compound & space group & theory & result \\
\hline
calcium zinc oxide CaZnO$_2$ & No. 33 & r2SCAN & energy above the hull (EAH) 91 meV atom⁻¹; atomisation energy per atom 4.65 eV atom⁻¹; theoretical density 4.04 g/cm³ \\
vacancy-ordered double perovskite NbCs$_2$Cl$_6$ & - & r2SCAN+rVV10 & ⟨V$_{Bader}$⟩(Cs) 35.3 Å^3; ⟨V$_{Bader}$⟩(Nb) 12.0 Å^3; ⟨V$_{Bader}$⟩(Cl) 30.6 Å^3 \\
Rb2NaInO3 & Cmme & r2SCAN with spin–orbit coupling & valence-band spin splitting 0.00 meV; linear-in-k valence-band spin-splitting parameter 0.00 eV Å; conduction-band spin splitting 0.00 meV; conduction band spin splitting parameter α$_c$ 0.00 eV Å \\
CuYOSe & No. 129 & r2SCAN & Se 4p orbital occupancy per atom 4.9; DOS-weighted average of E − E$_{VBM}$ over occupied Se 4p states -3.67 eV \\